DFT results

According to AK13, H substituting for O (3-fold site) in M-type LuTaO4 (C2/c) (12.5% H) has a total spin moment per cell of 1 μ_B and a maximum local spin moment of 0.743 μ_B. According to r2SCAN, an intermetallic W4Mo3(11-20) slab (R3m, rhombohedral) (6.7-Å-thick slab) has an E_vac − EF of 4.8 eV. At the HSE06 level, intermetallic Hf5In (P4/mmm, tetragonal) shows a theoretical band-gap energy of 0.0 eV. According to r2SCAN, a zirconium-for-bismuth substitution (ZrBi) in pyroxene-type BiGaO3 (sublattice concentration 1/8) has an a of 5.475 angstrom, a lattice constant b of 5.038 angstrom, a lattice parameter c of 9.986 angstrom, an average bond length at the dopant site (4 nearest neighbors) of 2.108 angstrom and an atomic volume change ΔΩ/Ω0 of -1.058 %. According to r2SCAN, Cu substituting for Zn in SrMgZn (P-6m2) (1 in 12) (remark: doubtful) has a substitution energy E_sub of 0.5 eV. According to rVV10, a two-dimensional crystal of zirconium tantalum sulfide Zr3TaS8 (R-3m, rhombohedral) (1-layer-thick film) has a density of states N(E) averaged over approximately EF ± 0.2 eV of 0.422 states/eV per atom. At the r²SCAN+rVV10 level, an intermetallic MgTaRu2(110) slab (Fm-3m, cubic) (8.8-Å-thick slab) shows a density of states N(E) averaged over approximately EF ± 0.2 eV of 0.722 states/eV per atom. At the optB86b-vdW level, MnP-type PtSi shows a density of states N(E) averaged over approximately EF ± 0.4 eV of 0.255 states/eV per atom. At the HSE06 level, the (10-11) surface of yttrium aluminum silicide YAlSi2 (P-3m1, trigonal) (13.5-Å-thick slab) shows an E_vac − EF of 4.3 eV. According to PBEsol, the (100) surface of titanium molybdenum nitride TiMoN (P4/nmm, tetragonal) (7.6-Å-thick slab) has a density of states N(E) averaged over approximately EF ± 0.2 eV of 0.730 states/eV per atom. According to PBEsol, a neutral indium antisite on the silver site (InAg) in intermetallic SrAg4In8 (C2/m, monoclinic) (supercell of 26 atoms) has a density of states N(E) averaged over approximately EF ± 0.4 eV of 0.344 states/eV per atom. At the SevenNet-0 (machine-learned potential) level, the (001) surface of YAgS2 (P-421m) (16.3 Å film) shows a surface energy per unit area of 0.5 J m-2. At the PET-OMat-S (machine-learned potential) level, TaSiGe (Fmm2, orthorhombic) shows a mixing energy relative to TaGe2 and TaSi2 in the I4/mmm structure of 20.34 meV atom⁻¹. At the PBEsol level, a platinum-for-nickel substitution (PtNi) (site 1 of 2) in lanthanum nickel oxide La4Ni3O8 (I4/mmm, tetragonal) (sublattice concentration 1/6) (remark: doubtful: the cells may be in different spin or electronic states, so their differences needn't come from the stated change) shows a density of states N(E) averaged over approximately EF ± 0.4 eV of 0.266 states/eV per atom, a spin polarisation near the Fermi level of -14.47 %, a total spin moment per cell of 1.556 μ_B and a maximum local spin moment of 0.786 μ_B. According to HSE06, the (100) surface of CuClI (P-1) (12.0 Å film) (remark: doubtful: it includes the strain energy of another functional's geometry) has a surface energy per unit area of 0.3 J m-2. At the MACE-MPA-0+D3(BJ) (machine-learned potential) level, a neutral oxygen interstitial (O(i)) in In4Ga4Se7Te (Pm, monoclinic) (32-atom supercell, elemental reference states) shows an energy of formation of -2.3 eV. At the PBEsol level, a neutral C interstitial in VMo2 (I4/mmm) (27-atom cell) shows a density of states N(E) averaged over approximately EF ± 0.4 eV of 0.576 states/eV per atom. At the HISS level, intermetallic ScIrCoIn (F-43m, cubic) shows a density of states N(E) averaged over approximately EF ± 0.4 eV of 0.213 states/eV per atom. According to v2-sregTM, intermetallic Sr2Au3Ga6 (P31m, trigonal) has a density of states N(E) averaged over approximately EF ± 0.4 eV of 0.413 states/eV per atom. At the HSE06 level, the indium gallium arsenide In5Ga2As7 (R3m, rhombohedral) shows an enthalpy of formation of -0.4 eV atom⁻¹. At the r²SCAN+rVV10 level, a neutral silver antisite on the indium site (AgIn) in intermetallic Au4Ag5InSn2 (P3m1, trigonal) (supercell of 48 atoms) shows a density of states N(E) averaged over approximately EF ± 0.4 eV of 0.296 states/eV per atom. At the r2SCAN level, the niobium nitride Nb3N (Pnma, orthorhombic) shows an a of 5.519 angstrom, a lattice constant b of 8.015 angstrom and a lattice parameter c of 5.470 angstrom. At the PBEsol+DMFT level, intermetallic TaIrCo4 (F-43m, cubic) shows a maximum long-time d-shell magnetic moment in the paramagnetic phase of 0.596 μ_B and a largest instantaneous d-shell moment m_inst of 1.545 μ_B. At the PET-OMat-S (machine-learned potential) level, a neutral lithium antisite on the gold site (LiAu) in lithium gold germanide Li2AuGe (F-43m, cubic) (32-atom supercell, elemental reference states) shows an energy of formation of 0.6 eV.